At the r²SCAN level, F diffusion along the coincidence interface of Ir(111) with Ta-terminated WC-type TaN(0001) (16:13 supercell match, relative rotation 13.9°, with the strain (2.7% and 2.7%) applied to TaN) (remark: this method missed its lab check; an idealized interface; metastable, as the host can rebuild around the defect) shows an energy of the pair of substitutional F and a vacancy on Ir sites above the most stable state of F there of 1.74 eV.